Simulation summary

r²SCAN+U predicts that Ni$_{6}$Fe$_{2}$O$_{9}$ (P$\bar{3}$1m, trigonal) has a shear modulus of 95 GPa and a Young's modulus of 244 GPa.
DFT-r2SCAN gives corundum-type Mg$_{4}$Ta$_{2}$O$_{9}$ (P$\bar{3}$c1, trigonal) a shear modulus of 86 GPa and a Young's modulus of 219 GPa.
r²SCAN+U+rVV10 predicts that Fe3(PO4)(OH)6·3H2O (C2) has a shear modulus of 38 GPa and a Young's modulus of 96 GPa.
r²SCAN+U gives Fe2VO5 (Cc) a shear modulus of 88 GPa and a Young's modulus of 230 GPa.
DFT-r2SCAN predicts that ordered Ta$_{0.6}$Nb$_{0.4}$Ir$_{3}$ (P4/mmm, tetragonal) has a shear modulus of 228 GPa and a Young's modulus of 561 GPa.
r²SCAN+U predicts that NiMn$_{2}$O$_{4}$ (nickel manganite) (P4$_{1}$22, tetragonal) has a shear modulus of 58 GPa and a Young's modulus of 158 GPa.
r²SCAN+rVV10 gives Mo3S4 (R-3) a shear modulus of 31.5 GPa and a Young's modulus of 83.2 GPa.
DFT-PBEsol predicts that MnP (manganese phosphide) (Pnma, orthorhombic) has a shear modulus of 143 GPa and a Young's modulus of 350 GPa.
r²SCAN+rVV10 predicts that PbSc2Se4 (Pnma) has a shear modulus of 32 GPa and a Young's modulus of 83 GPa.
r²SCAN+rVV10 predicts that FeRh$_{3}$Bi$_{12}$ (R$\bar{3}$, rhombohedral) has a shear modulus of 38 GPa and a Young's modulus of 96 GPa.
DFT-r2SCAN gives La$_{4}$CuMn$_{3}$P$_{3}$O$_{4}$Te (Pmm2, orthorhombic) a shear modulus of 41 GPa and a Young's modulus of 104 GPa.
DFT-r2SCAN gives NiPd3 (Pm-3m) a shear modulus of 67 GPa and a Young's modulus of 180 GPa.
r²SCAN+U predicts that MnFeGa2Rh4O12 (Pmm2) has a shear modulus of 90 GPa and a Young's modulus of 237 GPa.
DFT-r2SCAN predicts that Mn$_{2}$Tl$_{3}$As$_{2}$ (I4/mmm, tetragonal) has a shear modulus of 16 GPa and a Young's modulus of 42 GPa.
r²SCAN+rVV10 predicts that MgTeO$_{4}$ (P2$_{1}$/c, monoclinic) has a shear modulus of 98 GPa and a Young's modulus of 242 GPa.
r²SCAN+U+rVV10 predicts that MnF$_{6}$ (P$\bar{1}$, triclinic) has a shear modulus of 9 GPa and a Young's modulus of 23 GPa.
DFT-r2SCAN gives YGePo (P$\bar{3}$m1, trigonal) a shear modulus of 10 GPa and a Young's modulus of 27 GPa.
DFT-r2SCAN gives Li$_{2}$BeTiO$_{4}$ (I$\bar{4}$, tetragonal) a shear modulus of 53 GPa and a Young's modulus of 136 GPa.
DFT-r2SCAN predicts that rocksalt titanium carbide (Fm$\bar{3}$m, cubic) has a shear modulus of 193 GPa and a Young's modulus of 466 GPa. Experimentally, it has a shear modulus of 188.51 GPa and a Young's modulus of 460 GPa (cubic, ceramic, approximate).
DFT-r2SCAN gives Na$_{2}$Ca$_{6}$Mg$_{3}$MnIr$_{4}$O$_{24}$ (P$\bar{1}$, triclinic) a shear modulus of 81 GPa and a Young's modulus of 205 GPa.
DFT-r2SCAN predicts that Fe$_{2}$ZnGa$_{3}$Ge$_{2}$ (P2$_{1}$/c, monoclinic) has a shear modulus of 73 GPa and a Young's modulus of 181 GPa.
DFT-r2SCAN predicts that VTcO$_{3}$ (R3c, rhombohedral) has a shear modulus of 75 GPa and a Young's modulus of 201 GPa.
DFT-r2SCAN predicts that LiMn$_{2}$In (Fm$\bar{3}$m, cubic) has a shear modulus of 37 GPa and a Young's modulus of 91 GPa.
DFT-r2SCAN predicts that La$_{2}$Co$_{3}$Ni$_{7}$ (Pmma, orthorhombic) has a shear modulus of 52 GPa and a Young's modulus of 139 GPa.
r²SCAN+U predicts that Na$_{4}$Fe$_{2}$Mo$_{3}$O$_{14}$ (R3m, rhombohedral) has a shear modulus of 29 GPa and a Young's modulus of 76 GPa.
DFT-r2SCAN gives SrNi$_{5}$ (Cmcm, orthorhombic) a shear modulus of 46 GPa and a Young's modulus of 121 GPa.
r²SCAN+U predicts that AgCuF$_{3}$ (P$\bar{1}$, triclinic) has a shear modulus of 19 GPa and a Young's modulus of 53 GPa.
DFT-r2SCAN predicts that NaMn2P2 (P-3m1) has a shear modulus of 22 GPa and a Young's modulus of 57 GPa.
DFT-r2SCAN predicts that AlSeF$_{7}$ (Cc, monoclinic) has a shear modulus of 8 GPa and a Young's modulus of 21 GPa.
r²SCAN+U predicts that NbW$_{3}$O$_{8}$ (Imm2, orthorhombic) has a shear modulus of 75 GPa and a Young's modulus of 205 GPa.
DFT-r2SCAN predicts that Tm$_{2}$FeC$_{4}$ (Ibam, orthorhombic) has a shear modulus of 75 GPa and a Young's modulus of 195 GPa.
DFT-PBEsol predicts that Fe$_{3}$Ni$_{2}$Si$_{3}$ (P6$_{3}$/mcm, hexagonal) has a shear modulus of 90 GPa and a Young's modulus of 236 GPa.